DFT results

compound	symmetry	system	functional	remark	result
amorphous InGaZnO4 of low density (5.24 g/cm³)	-	O atom (bonded to 1 In, 1 Ga and 1 Zn; 2.90 Å from the defect) at interstitial H (charge -1; as H on metal; nearest metals Zn at 1.6 Å, Zn at 1.7 Å, In at 3.3 Å, Zn at 3.4 Å and Zn at 3.4 Å)	DFT (r2SCAN)	such values missed their lab check; a learned potential made the glass; usually not the lowest form at this charge	¹⁷O QCC (C_Q) 5.30 MHz; EFG asymmetry parameter η 0.42
BF3 adsorbed on β-Si3N4(0001) with 6.0 F and 6.0 NH per nm²	-	coverage 0.67 per nm², intact	rev-vdW-DF2//r²SCAN+rVV10	not checked against measurements	adsorption energy (negative if bound) -0.26 eV
an N dangling bond (backed by three Ga) near the interface of Al2SiO5 on GaN(0001)	-	1.2 Å into the GaN from interface 2, the N face, (000-1), of GaN against Al2SiO5	HISS	one site in one model; shallow levels aren't counted	energetically favoured charge state with E$_F$ at the top of the GaN valence band 0.00 e; stable charge state for the Fermi level at the GaN conduction band minimum -1 e
Σ99 (557)[1-10] symmetric tilt grain boundary in diamond-cubic Si	-	-	hybrid DFT (HSE06)	not checked against measurements; a lower structure may exist; may depend on the cell's size	interfacial energy of the grain boundary 0.476 J/m^2
boron-doped wurtzite GaN (16.7% of cation sites)	-	zero stress, one Ga$_{40}$B$_8$N$_{48}$ special quasirandom structure (SQS)	DFT (r2SCAN)	not checked against measurements	ε$_⊥$^S (static, E ⊥ c) 10.05; static dielectric constant parallel to c at constant strain, ε$_∥$^S 11.77
α-Al$_2$O$_3$	-	$\mathrm{H_{O}}$, q = +1, w/o free-carrier scattering, directional avg.	HSE06 (partly with r²SCAN force constants) + T-matrix and Boltzmann transport	the same calculation in r2SCAN missed its lab check on dopants that give free carriers; the defect's scattering is probably a little low	lattice thermal conductivity at 300 K for a defect concentration of 1 × 10¹⁷ cm⁻³ 37.3 W m⁻¹ K⁻¹; κ$_{ph}$ (T = 300 K, n$_{def}$ = 1 × 10¹⁸ cm⁻³) 37.3 W m⁻¹ K⁻¹; phononic thermal conductivity at 300 K with 1 × 10¹⁹ defects per cubic centimetre 37.0 W m⁻¹ K⁻¹; lattice thermal conductivity κ$_L$ (300 K, 1e20 defects/cm³) 34.2 W m⁻¹ K⁻¹; phonon thermal conductivity at 300 K and a defect density of 1 × 10²¹ cm⁻³ 23.2 W m⁻¹ K⁻¹
Mo	Im-3m	Ti-H pair (Ti on Mo's site and interstitial H), 108-site supercell, 3.61 Å apart, sharing 1 host neighbour, H beside 4 Mo	DFT (r2SCAN)	-	shortest hydrogen-molybdenum distance 1.83 Å
a-HfO$_2$ with 6.7 F/nm²	-	inhibitor layer of butanethiol (bound by BuSH + F* → C4H9S* + HF), 1.19 nm² supercell	ωB97M-V//r²SCAN+rVV10	r2SCAN+rVV10 missed its lab check on layers' densities and losses; one patch of a glass that a learned potential made; sensitive to the site; the full layer is unfavourable at 200 °C and 100 Pa; the slab has a lower form; this layer may not form	θ$_{sat}$, until sites run out or further molecules gain over 0.8 eV less than the first 4.2 molecules per nm²
(010)-oriented monoclinic HfO$_2$ between two (001)-oriented TiN electrodes	-	O vacancy (2.0 Å into the monoclinic HfO2(010) from the electrode's outer plane; nearest its centre are Hf at 1.7 Å, Hf at 1.8 Å and O at 2.0 Å) in a stack	PBEsol on r²SCAN geometries	atoms' shifts narrowly missed their lab check; one small model of the interface; the stack has a lower, rebuilt form	initial-state O 1s binding energy shift due to the defect, for a single atom 2.7 Å from the defect centre 0.13 eV; initial-state N 1s BE shift due to the defect for the atom with the lower of 2 distinct values 2.8 Å from its center -0.02 eV; initial-state N 1s BE shift due to the defect for the atom with the higher of 2 distinct values 2.8 Å from its center 0.13 eV; initial-state Hf 4f binding energy shift due to the defect, for a single atom 2.8 Å from the defect centre -0.31 eV; initial-state N 1s binding energy shift due to the defect, for a single atom 2.9 Å from the defect centre 0.05 eV; initial-state N 1s binding energy shift due to the defect, for a single atom 3.0 Å from the defect centre 0.07 eV
otherwise clean Si(001)-2×1 with one Ge atom in the nearest like top site not bonded to the site	-	reaction SiH2Cl* → SiHCl* + H* (decomposition of an adsorbed fragment; the group's H moves to a surface Si atom that is three or more bonds from its site, and its Si atom bonds to a surface Ge atom that is two bonds from its site) at the two atoms of one dimer (Si-SiH2Cl and Si-Cl), 2.36 nm² surface cell	HSE06-D3(BJ)//r²SCAN+rVV10	r2SCAN+rVV10 missed its lab check on barriers; a bare dimer is flat rather than buckled in some state; a spin crossing wasn't calculated; a structure isn't fully relaxed	energy barrier 0.98 eV; barrier for the reverse reaction 1.37 eV
the gas-phase dissociation AlH(SiH3) → Al(SiH3) + H	-	-	CCSD(T)//ωB97X-D3(BJ)	not checked against measurements	bond dissociation energy at 0 K 2.13 eV
W(110), with half a layer of O in threefold hollows (2×1)	-	reaction aniline → C6H6N* + H* (by C-H scission, on the surface's metal atoms), 1.13 nm² cell	rev-vdW-DF2//r²SCAN+rVV10	r2SCAN+rVV10 missed its lab check on barriers	activation barrier relative to the adsorbed state 1.03 eV; E$_{TS}$ relative to the separated reactants -0.15 eV
Cu	Fm-3m	B-P pair (interstitial B and P on Cu's site), 108-site supercell, 3.40 Å apart, sharing 3 host neighbours, B beside 6 Cu	DFT (r2SCAN)	-	off-center displacement of P 0.13 Å
polar orthorhombic (Pca21) Hf0.5Zr0.5O2 with Si on 3.12% of the cation sites and uncompensated vacancies on 3.12% of the O sites	-	stress-free, one quasi-random Zr16Hf15SiO62 cell, single domain, axis 1 the long one and 3 along the polarization as counted from fluorite	hybrid DFT (HSE06)	not checked against measurements	elastic stiffness C$_{44}$ 86 GPa; elastic stiffness C$_{55}$ 83 GPa; elastic stiffness C$_{66}$ 113 GPa
gas-phase reaction Mo(CO)5(NMe3) → Mo(CO)4(NMe3) + CO	-	-	ωB97M(2)//PBE0-D3(BJ)	this method missed its lab check	bond dissociation enthalpy (BDE) at 298 K 149.2 kJ mol⁻¹
coherent epitaxial V film on Rh(110)	-	2 atomic layers	r²SCAN+rVV10	the slab's magnetism may be an artefact	work function 3.96 eV; minimum first-layer–substrate Rh distance 2.60 Å; atoms-in-molecules (AIM) charge per atom of the first layer 0.59 e; layer-resolved Hirshfeld spin moment per atom of the top layer, absolute value 1.92 μB; d-band center of the top layer relative to the Fermi level 0.77 eV